Computed values

Formula & Space group & Case & Functional & Remark & Result \\
\hline
Ca2WTeO8 & I-4 & - & DFT (PBEsol) & - & m$_e$* 1.12 m_e \\
B$_3$NPAs & P3m1 & - & PET-MAD-S 1.6 (machine-learned potential) & without LO-TO splitting & highest-frequency Γ mode without LO–TO splitting 1012 cm^-1 \\
Sr2IrPdO6 & I4/m & - & DFT (PBE) & - & mean density of states in a window of roughly ±0.2 eV centred on E$_F$ 0.418 states/eV per atom; max. atomic spin moment m$_s$ 1.210 μB \\
Ga4TeSeS2 & P3m1 & - & PBE+D3(BJ) & doubtful: the gap is so narrow that the bands may be crossed or inverted & calculated E$_{gap}$ 0.05 eV \\
petedunnite (CaZnSi2O6) & C2/c & - & AM05 & - & calculated E$_{gap}$ 4.29 eV \\
BiSbSeTe$_2$ & - & atomically thin sheet & r2SCAN meta-GGA & - & calculated direct band gap 1.239 eV \\
SbTaBi2I2 & P-6m2 & - & r2SCAN meta-GGA & - & mean density of states in a window of roughly ±0.2 eV centred on E$_F$ 0.622 states/eV per atom \\
HfMoSeTe$_3$ & P3m1 & (0001)-plane biaxial strain: +2%, cell clamped out of plane & r²SCAN+rVV10 & - & calculated E$_{gap}$ 0.00 eV \\
PbSi & F-43m & - & DFT (PBEsol) & - & mean density of states in a window of roughly ±0.2 eV centred on E$_F$ 0.122 states/eV per atom \\
ZrSnS$_2$Se$_2$ & Cm & (100)-plane biaxial strain: +2.4%, cell clamped out of plane & PBE+D3(BJ) & doubtful & mean density of states in a window of roughly ±0.2 eV centred on E$_F$ 0.194 states/eV per atom \\
Sn$_2$SSe$_2$Te & P3m1 & - & PBE+D3(BJ) & - & atomic volume 25.6 A^3/atom \\
quaternary Heusler MnCoNiSn & F-43m & - & rVV10 & - & calculated E$_{gap}$ 0.00 eV \\